Computed values

Calculations on the (110) surface of Sr2MgSn (space group Fm-3m) (11.3 Å film) with r2SCAN+D3(BJ)-ATM yield an electron work function of 2.82 eV.
With GGA-PBEsol, we obtain for the (001) surface of MnP-type NiSi (space group Pnma) (8.3 Å film) an electron work function of 4.46 eV. Experiment gives NiSi (Pnma) a work function of 4.82 eV.
Calculations on a free-standing 2D crystal of HfNbS$_{2}$Te$_{2}$ (space group #10) (2 ML) with rVV10 yield an electron work function of 4.85 eV.
With GGA-PBEsol, we obtain for the (110) surface of NiO2F (space group C2221) (7.9 Å film) an electron work function of 6.46 eV.
With GGA-PBEsol, we obtain for a (101) slab of Ti$_{3}$WIr$_{2}$ (space group #123) (8.8 Å thick layer) an electron work function of 4.25 eV.
Calculations on a (10-10) slab of ThIrAl (space group #189) (12.3 Å thick layer) with GGA-PBEsol yield an electron work function of 3.00 eV.
Calculations on a (10-10)-oriented slab of ZrAuIn (thickness ≈ 12 Å, indices referred to the ordered cell) with GGA-PBEsol yield an electron work function of 4.04 eV.
Calculations on a (111) slab of L12 TiIr$_{3}$ (space group #221) (8.9 Å thick layer) with optB88-vdW yield an electron work function of 5.27 eV.
Calculations on a (001)-oriented slab of ReTe$_{2}$ (film thickness ~13 Å) with GGA-PBEsol yield an electron work function of 4.62 eV.
With TM, we obtain for the (110) surface of LaCoPdP2 (space group P4/nmm) (4.1 Å film) an electron work function of 3.37 eV.
With r²SCAN, we obtain for a (10-10) slab of Pt$_{2}$PdSn$_{6}$ (space group #164) (3.9 Å thick layer) an electron work function of 4.60 eV.
Calculations on a (100) slab of Zr$_{3}$TiN$_{4}$ (space group #139) (6.7 Å thick layer) with GGA-PBEsol yield an electron work function of 2.42 eV.